Simulation summary

a-InGaZnO4 model prepared by cooling at 270 K/ps, O atom (neighbours Zn at 1.92 Å (which has 3 O), Zn at 1.95 Å (4 O), Zn at 2.05 Å (5 O), In at 2.16 Å (6 O); 2.74 Å from the defect) at interstitial H (charge -1; as H on metal; nearest metals Zn at 1.7 Å, In at 1.8 Å, Ga at 2.5 Å, Zn at 3.3 Å and Zn at 3.3 Å) | HSE06 on r2SCAN geometries (remark: such values missed their lab check; a learned potential made the glass; usually not the lowest form at this charge; the sign means little, as η is near 1) | quadrupole coupling C_Q of ¹⁷O: 2.33 MHz | field-gradient asymmetry η: 0.91